- GeCl<sub>4</sub> on an a-HfO<sub>2</sub> surface with an OH density of 6.7 nm⁻², adsorbed as the whole molecule, 0.84 per square nanometre: r²SCAN+rVV10 (remark: one small patch, and a learned potential made the glass; at best metastable, as a reacted form is lower in r2SCAN+rVV10) q<sub>ads</sub> (Bader, net) -0.20 e, vacuum level shift ΔE<sub>vac</sub> due to adsorption 1.32 eV
- α-GeSe, Zn at an interstitial site, chemical potentials referenced to the elemental phases: r²SCAN+rVV10 with HSE06 band edges (remark: a lower state may be missing; not checked against measurements) midgap formation energy 0.98 eV, lowest-formation-energy charge state at midgap 0.00 e
- an isolated pair of neutral Tc and In atoms, lowest electronic state found, spin-unrestricted: scalar-relativistic MP2 (remark: unlike r2SCAN's) N↑ − N↓ at 1.5 Å separation 0.00
- the gas-phase dissociation SiH2Me → SiH2 + CH3: ωB97M-V//ωB97X-D3(BJ) (remark: not checked against measurements) BDE at 0 K 2.66 eV
- loss of one H atom from adsorbed CH<sub>3</sub>C(CH<sub>3</sub>)NCH to the surface, forming CH<sub>3</sub>C(CH<sub>2</sub>)NCH* and H*, on Si-terminated CoSi<sub>2</sub>(111): rev-vdW-DF2 (remark: not checked against measurements) reaction energy E<sub>rxn</sub>, non-interacting separate adsorbates 0.33 eV
- H-terminated Si<sub>0.5</sub>Ge<sub>0.5</sub>(001)-(2×1), pseudomorphically strained to Si (−2.0%), reaction Si3H8(g) + H* → SiH3* + Si2H6(g) (exchange with a surface group; the molecule's Si atom gives one of its own H atoms to the leaving group, and takes the surface's) at a surface Si atom, 2.36 nm² surface cell: ωB97M-V//r²SCAN+rVV10 with a CCSD(T) cluster correction (remark: not checked against measurements; a higher saddle may lie on the way; one random arrangement of the alloy) barrier height referenced to the adsorbed state 2.13 eV, TS energy vs. separated reactants 1.54 eV, reverse activation energy from the adsorbed products 2.09 eV, effective energy barrier including the desorption step (largest climb from any state to any later state) 2.13 eV
- Ta2C [P-3m1], Ni migration by the vacancy mechanism, on Ta's site, paired with a vacancy of Ta: RPBE on r²SCAN geometries (remark: not checked against measurements; activation energies built on it missed their lab check) migration energy in the (001) plane 3.21 eV, upper-bound activation energy for migration in three dimensions 4.58 eV, peak energy of the highest impurity–vacancy exchange step, measured from the most strongly bound impurity–vacancy pair 1.89 eV
- the reaction CH2CH(CH)O* + O* → CH2CH(C)O* + OH* on Mo(321): harmonic transition-state theory on optB88-vdW//rev-vdW-DF2 (remark: the same calculation in rev-vdW-DF2 missed its lab check on barriers) log10 of the forward rate coefficient in s⁻¹ per surface site at 200 °C, for unit coverages of the reactants -1.3, log10 of the forward rate coefficient in s⁻¹ per surface site at 300 °C, for unit coverages of the reactants 1.3, log10 of the forward rate coefficient in s⁻¹ per surface site at 400 °C, for unit coverages of the reactants 3.2, log10 of the site-normalized backward rate constant in s⁻¹ at unit coverages, 300 °C 1.7
- the Σ29 (423)[11-2] symmetric tilt grain boundary in fluorite NiSi2: r2SCAN meta-GGA (remark: not checked against measurements) work of separation 1.59 J/m2
- O-precovered Ru(0001) (7.5 O per nm²) with adsorbed Ru(PF<sub>3</sub>)<sub>5</sub>, surface cell area 1.59 nm²: rev-vdW-DF2 longest Ru-P bond length in the adsorbate 2.26 Å, longest F-P bond length in the adsorbate 1.60 Å
- wurtzite-type GaN containing Zr at 12.5% of cation sites and charge-balancing cation vacancies at 4.17% of cation sites, cell and ions relaxed to zero stress, single Ga<sub>40</sub>Zr<sub>6</sub>N<sub>48</sub> SQS cell: HSE06 hybrid DFT (remark: not checked against measurements) v<sub>L</sub> along c at constant D 7.15 km/s
- tetragonal SnO, La substituting for Sn: r²SCAN+rVV10 with HSE06 band edges (remark: a further charge may be stable; this method missed its lab check) most positive stable charge 1 e, lowest stable charge state 0.00 e